Simulation summary

## interstitial H near the GeO2/Ge(001) interface, z = 0.3 Å into a-GeO2 (z = 0 at interface 2), nearest bonded atoms 1 O at q = +1 and 1 Ge at q = -1
HISS results
remark: one site in one model; shallow levels aren't counted
most stable charge state over the full Ge bandgap: 1 e